DFT results

Compound  Case  Functional  Remark  C_Q (e²qQ/h) of ¹⁷O [MHz]
amorphous InGaZnO4 (cooled at 270 K/ps)  O atom (bonded to 3 In and 1 Zn; 3.37 Å from the defect) at an O vacancy holding two H (charge 0; as two H on metals; the missing O was bonded to 2 In and 2 Zn; nearest metals Zn at 1.8 Å, Zn at 2.0 Å, In at 2.2 Å, Ga at 3.4 Å and Ga at 3.5 Å)  LAK on r2SCAN geometries  such values missed their lab check; a learned potential made the glass; includes a lasting rearrangement of the glass  -2.03